According to GGA-PBEsol, a random distribution of Mo on the Rh sublattice of rhodium (Fm-3m) (N_defects/N_sites = 2.9/100) has a shortest Mo–Mo distance of 2.80 Å, a minimum Mo–Rh nearest-neighbor distance of 2.59 Å and a shortest Rh–Rh distance of 2.63 Å.